First-principles data

1. rutile polymorph of TiO2, (110) film strained 25% of the way to the lattice of RuO2, space group Cmmm: r²SCAN+rVV10 (remark: not checked against measurements; its symmetry isn't settled) share of O in the valence band edge 0.98, share of Ti in the conduction band edge 0.97
2. rutile polymorph of TiO2, pseudomorphic (111) layer, equibiaxial strain -1%, crystal symmetry C2/m: r²SCAN+rVV10 (remark: not checked against measurements) share of O in the valence band edge 0.98, share of Ti in the conduction band edge 0.97
3. anatase TiO2 co-doped with 1 Al and 1 Ta on Ti sites per 16 formula units, most stable configuration found, fully relaxed cell, orthorhombic Pmm2: r²SCAN+rVV10 (remark: not checked against measurements) share of O in the valence band edge 0.97, share of Ti in the conduction band edge 0.97
4. SrTiO3-based perovskite alloy with 1 In on the Ti sublattice and 1 F on the O sublattice per 8 formula units, most favorable arrangement found, P1 symmetry, no external stress: r²SCAN+rVV10 (remark: not checked against measurements) share of O in the valence band edge 0.97, share of Ti in the conduction band edge 0.92, share of O in the conduction band edge 0.05
5. (Mg, F) co-doped rutile TiO2 with 1 Mg replacing Ti and 2 F replacing O in 16 formula units, most stable configuration found, cell and ions fully relaxed, C2/m symmetry: r²SCAN+rVV10 (remark: not checked against measurements) share of O in the valence band edge 0.97, share of Ti in the conduction band edge 0.96
6. TiO2 (anatase, 8 f.u.) with Al on 2 of the Ti sites and 2 H in interstitial positions, most favorable arrangement found, P21 symmetry, no external stress: r²SCAN+rVV10 (remark: not checked against measurements) share of O in the valence band edge 0.97, share of Ti in the conduction band edge 0.98
7. rutile-based superlattice of TiO2 and SiO2 layered parallel to the (101) plane, P21/c phase, 2/2 cation-layer periodicity, no external stress: r²SCAN+rVV10 (remark: not checked against measurements) share of O in the valence band edge 1, share of Ti in the conduction band edge 0.87, share of O in the conduction band edge 0.11
8. (Nd, Ta) co-doped rutile TiO2 with 1 Nd and 1 Ta on Ti sites in 8 formula units, most favorable arrangement found, P1 symmetry, no external stress: r²SCAN+rVV10 (remark: not checked against measurements; functionals give different forms of the rutile cell; 4f levels left out) share of O in the valence band edge 0.98, share of Ti in the conduction band edge 0.92, share of O in the conduction band edge 0.05
9. TiO2 in the rutile structure with Ga on 2 of the Ti sites and 1 O site left vacant in 8 formula units, most stable configuration found, (110)-oriented film pseudomorphic on IrO2, P1 symmetry: r²SCAN+rVV10 (remark: not checked against measurements; for one orientation of the dopants) share of O in the valence band edge 0.99, share of Ti in the conduction band edge 0.86, share of Ga in the conduction band edge 0.07, share of O in the conduction band edge 0.07
10. rutile TiO2 with 1 Sc for Ti and 1 Cl for O in 8 formula units, lowest arrangement found, stress-free, space group Cm: r²SCAN+rVV10 (remark: not checked against measurements) share of O in the valence band edge 0.93, share of Cl in the valence band edge 0.06, share of Ti in the conduction band edge 0.93, share of O in the conduction band edge 0.06
11. Ruddlesden-Popper Sr2TiO4, (001) film at +0.5% biaxial strain, space group I4/mmm: r²SCAN+rVV10 (remark: not checked against measurements) share of O in the valence band edge 0.98, share of Ti in the conduction band edge 0.95
12. perovskite-structured SrSnO3, pseudomorphic (001) layer, equibiaxial strain -3%, crystal symmetry I4/mcm: r²SCAN+rVV10 (remark: not checked against measurements) share of O in the valence band edge 0.93, share of Sn in the conduction band edge 0.52, share of O in the conduction band edge 0.44
13. anatase polymorph of TiO2 with 1 O-site vacancy and substitution of 2 Ti by La per 8 formula units, most favorable arrangement found, P1 symmetry, no external stress: r²SCAN+rVV10 (remark: not checked against measurements; the anatase cell is probably only metastable; the anatase cell is partly reconstructed) share of O in the valence band edge 0.93, share of Ti in the valence band edge 0.06, share of Ti in the conduction band edge 0.97
14. Sn-doped rutile TiO2 (1 Sn replacing Ti in 8 formula units), (001) film, +2% epitaxial strain, P1 structure: r²SCAN+rVV10 (remark: not checked against measurements) share of O in the valence band edge 0.97, share of Ti in the conduction band edge 0.92, share of O in the conduction band edge 0.06
15. Ca2HfO4 in the Ruddlesden-Popper structure, stress-free, space group Pbca: r²SCAN+rVV10 (remark: not checked against measurements) share of O in the valence band edge 0.93, share of Ca in the valence band edge 0.05, share of Hf in the conduction band edge 0.76, share of Ca in the conduction band edge 0.19, share of O in the conduction band edge 0.05
16. SrTiO3-based perovskite alloy with 3 La on the Sr sublattice and 3 Al on the Ti sublattice per 8 formula units, P1, one SQS, σij = 0: r²SCAN+rVV10 (remark: not checked against measurements) share of O in the valence band edge 0.96, share of Ti in the conduction band edge 0.96